DFT results

## glassy La2O3-Ta2O5 (molar ratio 70:30)
DFT (r2SCAN) results
remark: a learned potential made the glass
static relative permittivity εr: 23.8

## glassy Ta2O5-Al2O3-ZrO2 (molar ratio 58.6:13.8:27.6)
DFT (r2SCAN) results
remark: a learned potential made the glass
static relative permittivity εr: 17.6